Within SevenNet-0 (machine-learned potential), Cl5 Cs2 Hg1 I1 Pd1 (I4mm, tetragonal) is found to have a formation energy per atom of -1.18 eV per atom.
Al4 Ni3 (C2/m, monoclinic) was studied in r²SCAN (remark: doubtful: it includes the strain energy of another functional's geometry), where its formation energy per atom equals -0.51 eV per atom.